Simulation summary

Formula & Symmetry & Case & Method & Remark & Result \\
\hline
cadmium aluminate & R3m, rhombohedral & - & PBEsol & doubtful & hole eff. mass (directional harmonic avg.) 3.550 m_e \\
Ge$_{3}$Si$_{13}$ & Cm, monoclinic & -1% axial strain in the [100] direction & AM05 & - & hole eff. mass (directional harmonic avg.) 0.190 m_e \\
Cu2GaAlO4 & P-3m1 & -1% uniaxial strain along [0001] & PBEsol & doubtful & hole eff. mass (directional harmonic avg.) 3.652 m_e \\
BaO$_{12}$Sb$_{4}$Sr & P2/m, monoclinic & +1.5% axial strain in the [100] direction & vdW-DF2 & doubtful & hole eff. mass (directional harmonic avg.) 3.073 m_e \\
W4S7Te & P3m1 & -3% uniaxial strain along [11-20] & PBE+D3(BJ) & - & hole eff. mass (directional harmonic avg.) 0.629 m_e; E$_{strain}$ 13.03 meV/atom; uniaxial stress (tension positive) -7.843 GPa \\
C$_{2}$CdMgS$_{6}$ & R$\bar{3}$, rhombohedral & +1% biaxial strain parallel to (0001) & PBE & - & hole eff. mass (directional harmonic avg.) 1.167 m_e; E$_{strain}$ 1.154 meV/atom; mean in-plane stress σ$_{∥}$ (positive = tensile) 0.967 GPa \\
BaSrHfZrO6 & F-43m & on the lattice of BaSrHfTiO6 & PBE & doubtful & hole eff. mass (directional harmonic avg.) 1.248 m_e \\
rock-salt SrTe & Fm-3m & -1.5% biaxial strain in the (001) plane & PBEsol & - & hole eff. mass (directional harmonic avg.) 0.318 m_e; E$_{strain}$ 5.224 meV/atom; mean in-plane stress σ$_{∥}$ (positive = tensile) -1.562 GPa \\
AlInN$_{3}$Y & P3m1, trigonal & -1% biaxial strain parallel to (0001) & r2SCAN & - & hole eff. mass (directional harmonic avg.) 0.728 m_e \\
thortveitite-type yttrium pyrosilicate & - & - & r2SCAN & doubtful: the differences between the cells may be largely numerical noise or rounding & hole eff. mass (directional harmonic avg.) 2.646 m_e \\
GeN$_{4}$Si$_{2}$ & Pm, monoclinic & - & PBE+D3 & - & hole eff. mass (directional harmonic avg.) 1.099 m_e \\
Bi$_{2}$InSbTe$_{6}$ & - & atomically thin sheet & MS2 & doubtful & hole eff. mass (directional harmonic avg.) 0.320 m_e \\